| Compound | Symmetry | Case | Theory | Remark | Result | experimental value |
|---|---|---|---|---|---|---|
| α-quartz SiO2 | P3221 | - | r2SCAN meta-GGA | - | bulk modulus K 38 GPa | bulk modulus = 37 GPa (α-quartz) |
| RuNbB | No. 189 | with the lattice vectors of NbFeB | DFT (PBE) | - | avg. NN distance rNN 2.281 Å; average Ru-site bond length (12 nearest neighbors) 2.497 Å | - |
| NiNbSi | No. 216 | (111) biaxial strain, ε∥ = -2.25%, ε⊥ = 0 | DFT (PBE) | - | DOS within ~0.2 eV of EF 0.907 states/eV per atom; mean carrier speed at the Fermi energy 3.208 10⁵ m/s; E(ε) − E(0) 20.61 meV per atom; mean in-plane normal stress in the tension-positive convention -10.18 GPa | - |
| ordered YIn0.5Ga0.5O3 | No. 164 | - | DFT (PBEsol) | - | me* 0.23 m0 | - |
| 33R-SiC | - | +0.8% [0001] uniaxial strain | DFT (PBEsol) | - | ⟨ε⊥⟩ -0.074 % | - |
| Bi2In3K3 | No. 187 | - | PET-OMat-S (machine-learned potential) | without LO-TO splitting | top zone-centre optical mode 148 1/cm | - |
| FeRuBi2O6 | No. 25 | - | DFT (PBE) | doubtful | DOS within ~0.2 eV of EF 0.366 states/eV per atom; spin polarisation near the Fermi level -67.27 %; maximum local spin moment 3.557 μ_B | - |
| Pt3NiAl4 | R3 | - | rSCAN | - | calculated band gap 0.00 eV | - |